{"compound": "a-HfO2–TiO2 (67 mol% HfO2, 33 mol% TiO2)", "method": "r2SCAN with HSE06's shift", "remark": "a learned potential made the glass", "theoretical Eg (Tauc) [eV]": 4.284, "real part of the refractive index at 633 nm": 2.188}